DFT results

CsKRb2Ag4Te4 [I4mm] / r²SCAN+D4 (remark: doubtful) / hole conductivity effective mass (directional harmonic mean) 0.468 mₑ
MgMnSi [P4/nmm] / rSCAN (remark: not the ground state) / net magnetic moment μ 0.79 μB per atom
AlCa3O [Pm-3m], [110] axis strained uniaxially by +0.5% / DFT-HSE06 / wavenumber of the lowest-lying optical phonon at the Brillouin zone centre (negative if imaginary) 151.8 cm^-1
B2CSe [I-42d] / DFT-PBEsol / calculated VBM–CBM gap 0.59 eV
BaI5La [C2/c] / DFT-PBEsol / volume 38.4 Å³ per atom
delafossite AgAlO2 [R-3m], +1.5% biaxial strain in the (10-10) plane / AM05 / calculated E_g (direct) 2.674 eV
L12 NbRu3 [Pm-3m], [001] axis strained uniaxially by +1% / DFT (LDA) / D(E) averaged from about 0.2 eV below to about 0.2 eV above E_F 1.048 states/eV per atom / average v_F 5.058 10⁵ m/s / E_strained − E_unstrained 1.143 meV atom⁻¹ / uniaxial stress (+ tensile, − compressive) 2.639 GPa
Al2In3Sb5 [Imm2] / DFT-PBEsol / wavenumber of the lowest-lying optical phonon at the Brillouin zone centre (negative if imaginary) 37.03 cm^-1 / average lattice thermal conductivity at room temperature 10.01 W/mK / κ_l,avg (300 K, no isotope scattering) 10.05 W/mK